Simulation summary

r2SCAN+rVV10 run on LiSrSeI (R-3m) finished: electron effective mass in the ab plane = 0.47 m₀, effective electron mass in the c direction = 1.4 m₀
r2SCAN meta-GGA run on Ca2Ir2Ga3 (#12) finished: second-order elastic constant C46 = 5.2 GPa
r2SCAN meta-GGA run on TlNO2 (#152) finished: electron band mass = 1.20 m₀
r2SCAN meta-GGA run on Mg2GeO4 (Fd-3m) finished: 4s-projected electron count per Ge site in the occupied bands = 0.5, occupied Ge 4s band center relative to the valence band maximum = -6.79 eV, 4p-projected electron count per Ge site in the occupied bands = 1.0, occupied Ge 4p band center relative to the valence band maximum = -3.80 eV, 2p-projected electron count per O site in the occupied bands = 5.3, occupied O 2p band center relative to the valence band maximum = -1.99 eV